DFT-r2SCAN predicts that calcium gallate in No. 33 (at 600 K) has a wavenumber below which vibrational modes carry 50% of the heat current of 44 cm⁻¹ and a wavenumber below which vibrational modes carry 90% of the heat current of 179 cm⁻¹.
DFT-r2SCAN gives B20 RuGe in P213 a pressure coefficient of the highest-frequency mode of 1.9 cm-1/GPa, a Grüneisen constant of the highest-frequency vibration of 1.21, a minimum mode Grüneisen parameter γ_min (ω ≥ 50 cm-1) of 0.7 and an elastic bulk modulus of 186 GPa.
HSE06 + SOC gives p-type conduction in Sc₂Rh₅GeB₂ in No. 127 a thermopower S with 1e+18 carriers/cm³ at 300 K of -11 uV/K, a thermopower S with 1e+19 carriers/cm³ at 300 K of -11 uV/K, a thermopower S with 1e+20 carriers/cm³ at 300 K of -11 uV/K and a thermopower S with 1e+21 carriers/cm³ at 300 K of -13 uV/K.
DFT-r2SCAN gives TiW3 in P4/mmm an electrical resistivity along the a axis at 300 K of 9.4 μΩ·cm and an electrical resistivity along the c axis at 300 K of 9.8 μΩ·cm.
DFT-r2SCAN gives Cu₂InO₄ in No. 88 a cV(298 K) of 0.440 J/(g K).
DFT-r2SCAN predicts that ordered Ga₀.₂₅Al₀.₇₅P in No. 215 has a CBM shift per unit temperature at 300 K excluding lattice expansion of -0.15 meV/K, a conduction band edge shift due to zero-point motion in a fixed cell of -41 meV and a CBM renormalization at 300 K without thermal expansion of -67 meV.
DFT-r2SCAN gives RbCO₂N₅ in No. 9 (remark: signs depend on the cell's orientation) a piezoelectric constant e31 of -0.04 C/m2, a piezoelectric constant e32 of -0.01 C/m2, a piezoelectric constant e33 of 0.02 C/m2 and a piezoelectric constant e35 of 0.00 C/m2.
In the lab, Zn(OH)2 (P212121) shows a refractive index of 1.5705 (at 589 nm, least principal value). DFT-HSE06 gives Zn(OH)2 in P212121 an electronic contribution to the dielectric constant of 2.45, an index of refraction (n) of 1.56, a refractive index anisotropy (Δn) of 0.006, a sub-bandgap reflectance of 0.049 and an electronic polarizability of 4.04 Å³ per formula unit.
r2SCAN+rVV10 and r2SCAN gives Ba2GeS5 in Cm (remark: signs depend on the cell's orientation) a piezoelectric constant e31 of -0.26 C/m2, a piezoelectric constant e32 of -0.06 C/m2, a piezoelectric constant e33 of 0.47 C/m2 and a piezoelectric constant e35 of 0.16 C/m2.
r2SCAN and r2SCAN+rVV10 predicts that perovskite barium zirconium sulfide in No. 62 has a highest polar longitudinal optical phonon frequency of 400 cm⁻¹.
DFT-r2SCAN predicts that AgGeTeO6 in C2/c has a root mean square displacement (RMSD) of Ag along the crystallographic a axis at 298 K of 0.077 Å, a square root of the b-axis mean-square displacement of Ag at 298 K of 0.085 Å, an rms vibrational amplitude of silver in the c direction at 298 K of 0.077 Å, a root mean square displacement (RMSD) of Ge along the crystallographic a axis at 298 K of 0.064 Å, a square root of the b-axis mean-square displacement of Ge at 298 K of 0.063 Å and an rms vibrational amplitude of germanium in the c direction at 298 K of 0.080 Å.
DFT-r2SCAN gives Y₄SiSe₂S in No. 10 a phonon cutoff energy of 42 meV.